Computed values

We ran r2SCAN ΔSCF on r2SCAN+rVV10 geometries on a C atom (bonded to 3 H and C) of intact adsorbed RuCpEt(CO)2 on a-Al2O3 functionalized with OH at 7.2 groups/nm² (surface coverage 0.90 nm⁻²) (remark: not checked against measurements; one small patch, and a learned potential made the glass; the surface is metastable, as it has a lower form) and found that its core-level C 1s binding-energy shift (relative to C bonded to 3 H and C in gaseous RuCpEt(CO)2) is -0.28 eV, its initial-state part of the C 1s shift (relative to C bonded to 3 H and C in gaseous RuCpEt(CO)2) is 0.47 eV and its final-state (screening) part of the C 1s shift (relative to C bonded to 3 H and C in gaseous RuCpEt(CO)2) is -0.75 eV. When CCHCCO on the (10-15) surface of ruthenium is calculated with RPBE//rev-vdW-DF2 (remark: the same calculation in rev-vdW-DF2 missed its lab check), the E_form (ref. CH4(g), H2O(g), H2(g)) is 6.03 eV. When an isolated pair of neutral Be and In atoms (lowest electronic state found, relative to the separate atoms) is calculated with scalar-relativistic CCSD(T) (remark: not checked against measurements), the pair potential V(r) at r = 1.5 Å is 6.579 eV, the pair potential V(r) at r = 1.6 Å is 4.590 eV, the pair potential V(r) at r = 1.8 Å is 2.132 eV, the pair potential V(r) at r = 2 Å is 0.662 eV, the pair potential V(r) at r = 2.2 Å is -0.037 eV and the pair potential V(r) at r = 2.4 Å is -0.315 eV. We ran vdW-DF2 on adsorbed Cl atom on the bare (110) surface of NiAl (coverage of 1.08 nm⁻²) and found that its d_min(Cl_ads-Al_surf) is 2.21 Å. When the gas-phase reaction TeI2 → TeI + I is calculated with PBE0-D3(BJ), the reactant Te-I distance to the leaving group is 2.681 Å, the sum of Wiberg-Mayer bond orders to the leaving ligand is 0.99, the reciprocal of the compliance constant of the bond that breaks is 165 N/m, the Bader fragment charge of the leaving ligand before dissociation is -0.18 e and the unrelaxed electronic dissociation energy is 209 kJ/mol. When an O atom (neighbours In at 2.12 Å (which has 4 O), In at 2.19 Å (5 O), In at 2.27 Å (7 O), In at 2.28 Å (5 O); 2.64 Å from the defect) at an O vacancy (charge +1; the missing O was bonded to 2 In and 1 Ga; nearest metals Ga at 2.0 Å, In at 2.1 Å, In at 2.2 Å, Ga at 3.7 Å and In at 3.7 Å) in a-InGaO (In:Ga = 1:1) is calculated with HSE06 on r2SCAN geometries (remark: not checked against measurements; a learned potential made the glass; this form is never the stable one in HSE06), the isotropic component of the ¹⁷O hyperfine tensor is -82.0 MHz, the smallest-magnitude principal component of the oxygen-17 hyperfine interaction is -69.0 MHz, the ¹⁷O hyperfine principal value (intermediate in magnitude) is -70.0 MHz and the principal value of A(¹⁷O) with the largest magnitude is -108 MHz. We ran rev-vdW-DF2 on breakdown of CH2C(CH)CH2 already adsorbed on Al/Rh-terminated RhAl(110) into CH2CCH2* and CH* (remark: not checked against measurements) and found that its ΔE_r (each adsorbed species calculated separately) is 0.42 eV. We ran PBEsol on Cd:HfO2 in the antipolar Pbca phase, 9.38 cation% Cd, with compensating V_O on 4.69% of O sites (stress-free, Hf29Cd3O61 SQS supercell, one configuration) (remark: not checked against measurements) and found that its ΔE relative to the polar Pca2_1 phase is -9.9 meV per formula unit. We ran LDA on w-Al0.75Sc0.25N:La with La at 8.33% of cation sites ((0001) growth plane, 0% biaxial strain, disorder represented by a single quasi-random Al32Sc12La4N48 supercell) (remark: not checked against measurements) and found that its unit-cell edge length a is 3.272 Å and its unit-cell parameter c is 5.026 Å. When the complex formed by a substitutional Au atom and interstitial H in Si (charge 0, Cs symmetry, local vibrational mode: the highest of 2, mainly a stretch of Au-H) is calculated with r2SCAN (remark: the ground state's spin is unsure), the kinetic energy distribution (KED) fraction for the H atom in the defect is 0.99 and the angular deviation from ⟨111⟩ of the motion of the hydrogen atom in the defect is 11 °. When TS2 (aqueous Si–Ge cleavage by NH2O⁻, Si(GeH3)(OH)2-GeH3 cluster model of SiGe) (3 further explicit waters, etchant at 1 mol/L, associative path; at this point: Si-Ge breaks) is calculated with ωB97M-V/SMD//B3LYP-D4, the Si(central)–Ge(leaving) Wiberg index is 0.32, the charge of the central Si in Knizia's intrinsic atomic orbital scheme is 1.43 e and the IAO partial charge of the leaving germanium atom is -0.29 e. When Co(CO)4(ads) on CoAl(110) with Al/Co termination is calculated with optB88-vdW//rev-vdW-DF2 (remark: the same calculation in rev-vdW-DF2 missed its lab check; some starts fell apart, so it may be short-lived), the adsorption energy E_ads (negative = bound) is -3.78 eV and the formation energy relative to Co(s), CH4(g), H2O(g) and H2(g) is 4.44 eV. When a substitutional Si impurity at the In site in GaInZnO4 (space group R3m) (ordered cell, defect charge +1, defect density 1e20 cm⁻³, scattering by free carriers not included) is calculated with PBEsol (partly with r2SCAN force constants) + T-matrix and Boltzmann transport (remark: the same calculation in r2SCAN missed its lab check on dopants that give free carriers; the defect's scattering is probably a little low; the real, disordered material conducts heat much less well), the mean defect-induced phonon scattering rate at 0.5 THz is 0.018 ns⁻¹, the mean defect-induced phonon scattering rate at 1 THz is 0.28 ns⁻¹, the mean defect-induced phonon scattering rate at 1.5 THz is 1.6 ns⁻¹, the mean defect-induced phonon scattering rate at 2 THz is 3.5 ns⁻¹, the mean defect-induced phonon scattering rate at 3 THz is 27 ns⁻¹ and the mean defect-induced phonon scattering rate at 4 THz is 81 ns⁻¹. We ran r2SCAN on wurtzite Al0.75Sc0.25N co-doped with Zn (4.17% of cation sites) and Hf (4.17% of cation sites) (stress-free, Al32Sc12Hf2Zn2N48 SQS supercell, one configuration) (remark: the same calculation in r2SCAN+rVV10 missed its lab check) and found that its k_t² is 16.1 %. We ran r2SCAN on Ga/F co-substituted polar orthorhombic ZrO2, Ga at 12.5% of the cation sublattice and F at 6.25% of the anion sublattice (zero stress, single Zr28Ga4O60F4 SQS, single domain, axis 1 ∥ long axis, axis 3 ∥ P (fluorite reference)) (remark: not checked against measurements; functionals disagree widely) and found that its e33 is -1.39 C m⁻². We ran r2SCAN+rVV10 on free-standing defect-free H-phase MoS2 monolayer with one Ti adatom, at 2% biaxial tensile strain (remark: this method missed its lab check) and found that its binding energy at the most stable site, relative to the free atom (positive = bound) is 2.62 eV, its saddle-point energy for permeation relative to the free atom is -1.41 eV, its relative energy of the deepest site (zero: Ti atom in its bulk) is 2.26 eV and its transition-state energy for passing through the sheet, relative to bulk Ti is 3.46 eV. When a Zn atom (bonded to 4 O; to 5 O without the defect; 1.99 Å from the defect) at an O vacancy (charge +2; the missing O was bonded to 1 In and 3 Zn; nearest metals Zn at 2.0 Å, Zn at 2.3 Å, In at 2.4 Å, Zn at 2.6 Å and Zn at 3.3 Å) in amorphous In-Ga-Zn oxide (In:Ga:Zn = 1:1:4) is calculated with r2SCAN (remark: not checked against measurements; a learned potential made the glass; without the cell's charged background, about 0.2 eV higher per unit of positive charge; with the core hole its sign may differ), the Zn 1s XPS binding energy shift (initial-state approximation) referenced to the mean of all Zn sites in the defect-free film is 0.79 eV and the Zn 1s binding energy shift in the initial-state approximation, relative to the same atom without the defect is 0.79 eV. When a surface O atom (bonded to Si, and to Hf of the adsorbate; 0.6 Å below the adsorbate-free surface's top heavy atom) beside the adsorbed product of the step O-H* + O-Hf(OMe)3* → (O)2Hf(OMe)2* + MeOH (earlier: Hf(OMe)4 monomer binds at O-H and loses OMe as MeOH) on amorphous SiO2 with 4.1 OH per nm² (coverage 0.69 per nm²) is calculated with r2SCAN+rVV10 (remark: one small patch, and a learned potential made the glass; the surface is metastable, as it has a lower form; the product may have lower forms), the bond distance R(O–Si) is 1.58 Å and the O–Hf bond length to the adsorbate is 1.95 Å. When O vacancy decorated with 2 F atoms near the amorphous SiO2/amorphous InGaZnO4 interface (z = 2.2 Å into amorphous InGaZnO4, with z = 0 at interface 2) is calculated with HSE06 (remark: one site in one model; the defect moves or rebonds away from this site; an unsure charge correction; a lower structure may be missing; not checked against measurements), the E_bind(2 F) referenced to free atoms, positive for binding, at E_F = E_V of a-InGaZnO4 is 3.47 eV, the binding energy of 2 F relative to free atoms (positive = bound), with the Fermi level at midgap of amorphous InGaZnO4 is 6.09 eV and the total detachment energy of 2 F to free atoms, Fermi level at the conduction band edge of amorphous InGaZnO4 is 8.72 eV. When gaseous OsOCl (name: chlorooxoosmium) is calculated with ωB97M-V without VV10//ωB97X-D3(BJ) (remark: not checked against measurements), the average static electronic dipole polarizability is 8.77 Å3. When a substitutional As impurity at the Ge site in rutile GeO2 (charge +1, atom: Ge with 6 O at 1.87 to 1.91 Å, 2.9 Å from the defect) is calculated with PBEsol ΔSCF on r2SCAN geometries (remark: such values missed their lab check), the Ge 2p BE shift vs. pristine crystal is 0.42 eV. We ran ωB97M-V//ωB97X-D3(BJ) on the gas-phase dissociation Ni(NMe2)⁻ → Ni⁻ + NMe2 (remark: not checked against measurements; the double hybrid and the other functionals disagree; a ground state's spin is unsure) and found that its D(0 K) is 1.96 eV. When ruthenium impurity atoms dissolved in HfB2 (space group P6/mmm) (element-rich limits at μ_i = μ_i(pure element) or where a vacancy formation energy reaches zero, other compounds neglected) is calculated with RPBE on r2SCAN geometries (remark: the same calculation in r2SCAN missed its lab check; may not be converged with the cell's size; this route is in doubt), the activation energy for Hf-vacancy-mediated diffusion at equilibrium under Hf-rich conditions, referenced to the most stable site is 8.95 eV and the equilibrium activation energy Q for diffusion via Hf vacancies in the B-rich limit, measured from its lowest-energy site is 6.02 eV. When polar o-HfO2 with 3.12% of the cations replaced by Ca and 1.56% of the O sites left vacant as compensation (polar-phase (001) in-plane lattice, ε_∥ = -1%, this phase in its lowest-energy epitaxial orientation, single quasirandom Hf31CaO63 supercell) is calculated with PBEsol (remark: not checked against measurements), the shortest edge length of the pseudo-cubic unit cell is 4.971 Å, the b_pc (a_pc ≤ b_pc ≤ c_pc) is 5.096 Å and the length of the longest pseudocubic cell edge is 5.180 Å.